Computed values

near-surface diffusion of F deeper into Co/Si-terminated CoSi(100) (F coverage 5.1 nm⁻² (4 per cell), least strongly bound atom, lowest-energy adsorption site → lowest-energy subsurface site (depth ≤ 2.15 Å), others stay on the surface) was studied in r²SCAN+rVV10 + harmonic transition-state theory on rescaled rev-vdW-DF2 geometries and vibrations (remark: not checked against measurements; the slab may have a lower magnetic state; the saddle leads to a state with another adatom moved), where its log10 k (k in s⁻¹) at 200 °C equals -40.8, its log10 k (k in s⁻¹) at 300 °C equals -31.6 and its log10 k (k in s⁻¹) at 400 °C equals -25.1. Within LAK on r²SCAN geometries, a Ga atom (bonded to 6 O; 3.44 Å from the defect) at an O vacancy (charge +2; the missing O was bonded to 4 In; nearest metals In at 2.0 Å, In at 2.2 Å, In at 2.3 Å, In at 2.3 Å and Ga at 3.4 Å) in amorphous In-Ga-Zn oxide (In:Ga:Zn = 10:1:1) (remark: such values missed their lab check; a learned potential made the glass) is found to have a ⁷¹Ga quadrupole coupling C_Q (eQV_zz/h) of -8.4 MHz. A Ga atom (bonded to 4 O and 1 H; to 5 O without the defect; 1.95 Å from the defect) at an O vacancy holding one H (charge +1; as H on metal; the missing O was bonded to 3 Ga; nearest metals Ga at 1.7 Å, Ga at 2.1 Å, Ga at 3.0 Å, Ga at 3.0 Å and Zn at 3.1 Å) in amorphous Ga-Zn mixed oxide with a molar Ga-to-Zn ratio of 2:1 was studied in LAK on r²SCAN geometries (remark: such values missed their lab check; a learned potential made the glass), where its ⁷¹Ga quadrupole coupling C_Q (eQV_zz/h) equals 30.5 MHz. Within r²SCAN, zb-GaN:Li,Ti with Li on 4.17% and Ti on 8.33% of cation sites (cell and ions relaxed to zero stress, single Ga₄₂Ti₄Li₂N₄₈ SQS cell) (remark: not checked against measurements) is found to have a cell length a of 4.511 Å. W(Al) in wurtzite AlN (charge +1, spin 1, about C3v symmetry, nucleus: N with 3 Al at 1.90 to 1.92 Å and 1 W at 1.97 Å, 1.97 Å from the atom with the most spin, mean of 3 alike) was studied in r²SCAN on HSE06 geometries, where its ¹⁴N NQCC equals -0.48 MHz and its Voronoi spin population of the atom equals 0.091 electrons. The Al(La)–N(O) center in A-type La₂O₃ (energetically preferred configuration in each charge state) was studied in r²SCAN (remark: the supercell may bias an open shell's anisotropy; not checked against measurements), where its lowest principal value of the force dipole tensor at defect charge q = +2, Fermi level at the top of the valence band (positive when it dilates the crystal) equals -11.2 eV, its middle eigenvalue of the elastic dipole tensor, charge state +2, EF at the valence band maximum (positive for lattice expansion) equals -2.7 eV and its largest eigenvalue of the defect force-dipole tensor at charge +2, with the Fermi level at the valence band edge (positive when the defect expands the lattice) equals 4.1 eV. the attack of HF in water that breaks the Si-Si bond of SiF₃-Si(SiH₃)(GeH₃)₂ (a model cluster for SiGe) (microsolvated by 3 extra waters, 1 mol/L etchant, associative route) was studied in ωB97M-V/SMD//B3LYP-D4 (remark: this method missed its lab check; the change with temperature is unreliable; B3LYP-D4 and ωB97M-V disagree, so the saddle may be misplaced; a lower path may exist), where its Gibbs free energy of activation ΔG‡ at 80 °C for the greatest climb from the reactants or any previously reached minimum equals 92.8 kJ mol⁻¹ and its log10 k (Eyring, per bond, k in s⁻¹, 80 °C, 1 M etchant) equals -0.9. a near-interface O interstitial at Al₂O₃ on Al₀.₂₅Ga₀.₇₅N(0001) (4.8 Å into the Al0.25Ga0.75N from interface 1, the Ga face, (0001), of Al0.25Ga0.75N against Al2O3, bonded to 2 Al + 2 Ga at charge +2, bonded to 3 Al at charge -2, Fermi level at the VBM of Al0.25Ga0.75N, against O2 molecules) was studied in HISS (remark: one site in one model; includes a wider rearrangement of the stack; the defect moves or rebonds away from this site; not checked against measurements), where its E_f (q = +2) equals -2.49 eV, its E_f (q = +1) equals -0.68 eV, its E_f (q = 0) equals 0.71 eV, its E_f (q = -1) equals 4.91 eV and its E_f (q = -2) equals 7.89 eV. An O atom (bonded to 2 In and 2 Zn; 2.59 Å from the defect) at an O vacancy holding one H (charge -1; as H on metal; the missing O was bonded to 1 In, 1 Ga and 1 Zn; nearest metals Ga at 1.7 Å, Zn at 1.7 Å, In at 2.4 Å, Ga at 2.6 Å and In at 2.9 Å) in glassy InGaZnO₄ was studied in LAK on r²SCAN geometries (remark: such values missed their lab check; a learned potential made the glass; it may ionize in a larger cell; metals trap two of the electrons, and in HSE06 such forms are almost never as stable as charge +1), where its oxygen-17 quadrupolar coupling C_Q equals 1.30 MHz. Sb(Y) in bixbyite Y₂O₃ (charge +1, spin 1/2, on the Y site with 6 O at a mean 2.28 Å, about C3 symmetry, nucleus: O with 1 Sb at 2.22 Å and 3 Y at 2.29 to 2.35 Å, 2.22 Å from the atom with the most spin, mean of 3 alike) was studied in HSE (remark: this charge is never the stable one), where its ¹⁷O principal hyperfine coupling constant (smallest in magnitude) equals -60.9 MHz, its principal component of A(¹⁷O) with the second-largest magnitude equals -61.1 MHz, its ¹⁷O A-tensor eigenvalue of largest magnitude equals -114 MHz and its A_iso^core(¹⁷O) equals 13.7 MHz. N trapped at a vacancy in Ta (Im-3m) was studied in RPBE on rescaled r²SCAN geometries (remark: not checked against measurements), where its log10 of the vacancy concentration per host atom required to trap 50% of the N at 100 °C equals -4.9, its log10 of the vacancy concentration per host atom required to trap 50% of the N at 400 °C equals -3.1 and its log10 of the vacancy concentration per host atom required to trap 50% of the N at 800 °C equals -2.3. Within PBEsol on HSE06 geometries, the S(O)–S(O) center in wurtzite ZnO (P6₃mc, #186) (charge +1, spin 1/2, about Cs symmetry, nucleus: Zn with 2 O at 1.89 Å and 2 S at 2.27 Å, 2.27 Å from the atom with the most spin) (remark: this charge is never the stable one; the isotropic part lacks core polarization) is found to have an isotropic hyperfine coupling constant of ⁶⁷Zn of -9.40 MHz and a Zn-67 anisotropic HFCC A_dip (A∥ = A_iso + 2A_dip) of 2.49 MHz. The Mn(Ga)–V(N) center in hexagonal GaN (charge +2, spin 3/2, about Cs symmetry, nucleus: Ga with 4 N at 1.93 to 1.95 Å, 3.24 Å from the atom with the most spin, mean of 2 alike) was studied in DD-PBE0 on HSE06 geometries (remark: may be spin-contaminated; the isotropic part lacks core polarization), where its gallium-69 contact hyperfine constant equals 24.4 MHz and its ⁶⁹Ga anisotropic hyperfine parameter b (A∥ = a + 2b) equals 1.82 MHz. gaseous InCl2(iPr-amd) (name: dichloro(N,N'-diisopropylacetamidinato)indium) was studied in binary-encounter-Bethe (BEB) theory on G0W0 levels//ωB97X-D3(BJ) (remark: not checked against measurements), where its Maxwell-averaged electron ionisation rate coefficient ⟨σv⟩ at Te = 2 eV equals 8.3e-16 m³/s, its Maxwell-averaged electron ionisation rate coefficient ⟨σv⟩ at Te = 3 eV equals 7e-15 m³/s, its Maxwell-averaged electron ionisation rate coefficient ⟨σv⟩ at Te = 5 eV equals 4.7e-14 m³/s and its Maxwell-averaged electron ionisation rate coefficient ⟨σv⟩ at Te = 10 eV equals 2.5e-13 m³/s. Within ωB97M-V/SMD//B3LYP-D4, H₃PO₄-induced rupture of the Si-O linkage in the Si(C₆H₅)(OH)₂-OSiH₃ cluster (a model of a low-k film or a silane monolayer) in aqueous solution (microsolvated by 3 extra waters, 1 mol/L etchant, associative route) (remark: this method missed its lab check) is found to have a Gibbs energy change ΔG for forming the prereaction complex from the separated reactants at 25 °C of 15.7 kJ mol⁻¹, a G(first intermediate, adduct) − G(separated reactants) at 25 °C of 53.6 kJ mol⁻¹, a ΔG(separated reactants → TS2) at 25 °C (H transfer) of 65.9 kJ mol⁻¹, a Gibbs free energy of the second intermediate (adduct) relative to the separated reactants at 25 °C of 58.8 kJ mol⁻¹, a ΔG(TS3, Si–O cleavage) vs. separated reactants at 25 °C of 63.8 kJ mol⁻¹ and a ΔGPC relative to isolated reactants (T = 25 °C) of 21.3 kJ mol⁻¹. Within harmonic transition-state theory on r²SCAN+rVV10//rev-vdW-DF2, loss of the ethylcyclopentadienyl ligand from adsorbed Al(N(CH₃)₂)2(EtCp), giving Al(N(CH₃)₂)2* and EtCp*, on Al-terminated NiAl(100) (remark: the same calculation in rev-vdW-DF2 missed its lab check on barriers; the barrier may be far too high, as the path may not begin at the reactant's lowest pose; an earlier saddle may be higher; no saddle was found on the path) is found to have a log10 of the reverse rate constant in s⁻¹ at 300 °C, per site at unit coverages of 5.6 and a log10 of the reactive sticking coefficient at 300 °C of 0.0. Within r²SCAN+rVV10, the etch step PF3(g) → F (on 2 Hf) + PF2 (on 1 Hf and 1 O), with the surface's Hf-O parted (PF3 breaking its P-F bond) on pristine monoclinic HfO₂(001) (A = 1.06 nm² per surface cell) (remark: the surface is metastable, as it has a lower form) is found to have a change in zero-point energy from the adsorbed state to the transition state of -0.01 eV, a difference in zero-point vibrational energy between the transition state and the separated reactants of 0.01 eV, a zero-point correction to the adsorption energy before reaction of 0.02 eV and a ΔE_ZPE for the reaction, from isolated reactants to product of 0.04 eV. Within r²SCAN ΔSCF on HSE06 geometries, an Al atom (bonded to 4 O at 1.73 to 1.79 Å; 2.3 Å from the defect's centre; 3.4 Å into the amorphous Al2O3 from the interface) at an O vacancy with added H (charge +3; 3.4 Å into the amorphous Al2O3 from the interface) in a stack of all-amorphous Al₂O₃-on-InGaZnO₄ stack (remark: atoms' shifts narrowly missed their lab check; one small model of the interface; includes a wider rearrangement of the stack; atoms move off their sites; the passivant doesn't stay bonded at the defect; the frozen core made Al's shifts 12% off in test molecules) is found to have a ΔEB(Al 2p) relative to the same atom in the defect-free system of 0.75 eV. A random distribution of interstitial boron in CuAl₂ (I4/mcm, #140) (c = 11.9/100 per lattice site) was studied in GGA-PBEsol (remark: the interstitials may not be on their most stable site), where its root mean square deviation (RMSD) of atomic positions from the lattice sites equals 0.34 Å, its largest principal strain against the perfect crystal at equal volume, in any cell, uncertain by up to 2 points equals 2.6 %, its average interstitial–Al coordination number equals 4.9 and its average interstitial–Cu coordination number equals 2.4. As(Ga) in β-Ga₂O₃ (at the Ga site with 4 O neighbors (average distance 1.84 Å), spin moment 0 μB in the +2 charge state and 1 μB in the +1 charge state) was studied in HISS (remark: one charge is never the lowest (negative U); from an extrapolated curve; such barriers missed their lab check, and real ones can be far lower), where its classical electron capture barrier at charge +2 from the configuration coordinate diagram equals 0.24 eV and its activation barrier for capture of an electron at charge +2, Marcus model equals 0.23 eV. the solution-phase equilibrium [Hf(HPO₄)(H₂O)₆]²⁺ ⇌ [Hf(HPO₄)(OH)(H₂O)₄]⁺ + H⁺ + H₂O (solvent: water) (ligand, in any protonation state: phosphate) was studied in LC-ωPBE-D3(BJ)/SMD//B3LYP-D4 with no outer waters and a literature proton hydration energy (remark: the same calculation in ωB97M-V/SMD missed its lab check; the method's mean absolute error on like measurements is 4.1 log units), where its pKa (25 °C) equals -3.4. S diffusing along the Σ11 (113)[11̄0] STGB of fcc Au was studied in RPBE (remark: the same calculation in r2SCAN missed its lab check), where its Q along [11̄0] (formation + migration) equals 0.49 eV, its Q along [332̄] (formation + migration) equals 0.57 eV, its activation energy in the easiest direction minus the bulk value equals 0.05 eV and its activation enthalpy of s·δ·Dgb relative to volume diffusion, lowest-energy direction equals -0.26 eV. The S(O)–Oᵢ center in α-quartz SiO₂ (charge +1, spin 1/2, about C1 symmetry, nucleus: S with 1 O at 1.57 Å and 1 Si at 2.17 Å, part of the defect and with the most spin) was studied in r²SCAN on HSE06 geometries (remark: the isotropic part lacks core polarization), where its isotropic ³³S hyperfine constant equals 51.8 MHz and its b(³³S) [A∥ = a + 2b] equals 73.8 MHz. Within r²SCAN+rVV10, an α-In2Se3-type monolayer of Al2SSe2 (S-Al-Se-Al-Se from the bottom) (the polar form is the one with its fourfold metal below, uniform polarization reversal at fixed lattice, starting with the fourfold metal below and sixfold above, s is the path length over all atoms) (remark: not checked against measurements) is found to have a Δz of the middle anion above the metals' average at s = 4.66 Å of -0.34 Å. a near-interface In vacancy at HfO₂ on In-terminated InAs(001) (6.7 Å into the InAs from interface 2, the lower cation-terminated (001) face of InAs against HfO2, at a site bonded to 4 As) was studied in TASK (remark: one site in one model; a metastable level in HSE06; the same calculation in HSE06 missed its lab check), where its -2/-3 CTL relative to the InAs VBM equals 0.52 eV. Hg on Ti's site in tetragonal SrTiO3 (I4/mcm) (charge -1, spin 1/2, about C1 symmetry, nucleus: Sr with 11 O at 2.54 to 2.91 Å, 3.41 Å from the atom with the most spin, mean of 2 alike) was studied in HSE (remark: this charge is never the stable one; some of the distortion may be the host's own; the isotropic part lacks core polarization), where its strontium-87 Fermi-contact hyperfine coupling equals 1.05 MHz and its dipolar hyperfine coupling constant T of ⁸⁷Sr (A∥ = a_iso + 2T) equals 0.01 MHz. Within GGA-PBEsol, random substitution of iridium by tantalum in Ir (Fm3̄m, #225) (c = 5.8/100 per lattice site) is found to have a typical Ta–Ta nearest-neighbor distance of 3.50 Å, a typical nearest-neighbor distance from Ta to Ir of 2.67 Å and a typical Ir–Ir nearest-neighbor distance of 2.69 Å. A Ga atom (neighbours O at 1.82, 1.86 and 1.88 Å; nearest metal Ga at 2.67 Å; 2.57 Å from the defect) with the most spin in its sphere at an O vacancy holding one H (charge 0; as H on metal; the missing O was bonded to 2 Ga and 1 Zn; nearest metals Ga at 1.8 Å, Zn at 2.0 Å, Ga at 2.2 Å, Ga at 2.6 Å and Ga at 2.8 Å) in amorphous Ga-Zn mixed oxide with a molar Ga-to-Zn ratio of 5:1 was studied in r²SCAN (remark: a learned potential made the glass; it may ionize in a larger cell; this form is never the stable one in HSE06), where its l = 0 component of the spin population in the atom's PAW augmentation sphere equals 0.089 electrons, its p-orbital spin population in the atom's PAW sphere equals 0.084 electrons and its nd↑ − nd↓ in the atom's PAW sphere equals 0.016 electrons. A Ga atom (bonded to 4 O; 2.72 Å from the defect) at interstitial H (charge +1; as a hydroxyl; nearest metals In at 2.5 Å, Ga at 2.5 Å, Ga at 2.7 Å, Ga at 3.1 Å and Ga at 3.1 Å) in amorphous In-Ga mixed oxide with a molar In-to-Ga ratio of 1:1 was studied in HSE06 on r²SCAN geometries (remark: such values missed their lab check; a learned potential made the glass; includes a lasting rearrangement of the glass), where its ⁷¹Ga quadrupole coupling C_Q (eQV_zz/h) equals 16.9 MHz. B on Si's site next to Mg on Si's site in 4H-SiC (P63mc) (4H polytype, charge -1, spin 1, on the quasi-cubic site of Si and the quasi-cubic site of Si, about C1 symmetry, nucleus: Si with 4 C at 1.88 to 1.90 Å, 1.88 Å from the atom with the most spin) was studied in PBEsol on HSE06 geometries (remark: the ground state is unsure), where its Voronoi spin population of the atom equals 0.014 electrons. Within HSE, carbon in place of silicon close to where SiO₂ meets the polar surfaces of the 4H polytype of SiC (a-SiO₂/4H-SiC(0001̄) C-face, interface 2, 1.3 Å into the a-SiO₂, site bonded to 4 O) (remark: one site in one model; this method missed its lab check) is found to have a thermodynamic transition level ε(+2/0) relative to the 4H-SiC valence band maximum of 0.00 eV, an EC − E(+2/0) for 4H-SiC of 3.13 eV, an Et − Ev (+2/0), a-SiO₂ of 2.30 eV and an EC − Et (+2/0, a-SiO₂) of 5.17 eV. Within CCSD(T)//ωB97X-D3(BJ), the gas-phase reaction Si(OCH₃)₄ + HCOOH → Si(OCH₃)₃(OCHO) + CH₃OH is found to have a molar reaction enthalpy ΔrH at T = 298 K of 14.5 kJ mol⁻¹.